DFT results

Within r2SCAN shifted to the HSE06 gap, BaAl2GeO6 (C2/c, No. 15) is found to have a refractive index in the long-wavelength limit of 1.68, an electronic contribution to the dielectric constant of 2.82, a refractive index at 589 nm of 1.70, a long-wavelength refractive-index anisotropy of 0.042, a Δn at 589 nm of 0.043 and an Abbe value of 58.